Calculated properties

According to r2SCAN meta-GGA, Sc2CP (P63/mmc) has an E_f of -1.0 eV/atom.
According to r2SCAN meta-GGA, zinc fluoride (Pa-3, #205) has a modulus of rigidity of 49 GPa and a Young's modulus of 130 GPa. When ZnF2 (P42/mnm) is measured, the shear modulus is 39.4 GPa.
At the HSE06 hybrid DFT level, sodium trifluoroberyllate (P-1, #2) shows a calculated minimum vertical gap between the valence and conduction bands of 9.62 eV.
According to r2SCAN+rVV10, Rb2NaScF6 (Fm-3m, #225) has a lowest Γ-point optical vibrational wavenumber of 69 cm^-1 and a frequency of the highest optical mode at the Γ point (LO–TO splitting included) of 566 cm^-1.